Simulation summary

We ran r²SCAN on Rh incorporated on the B sublattice in cubic BAs (F-43m) and found that its Bader charge of the Rh atom (defect charge +2) is -0.19 e, its Bader charge of the Rh atom (defect charge 0) is -0.29 e and its Bader charge of the Rh atom (defect charge -1) is -0.38 e.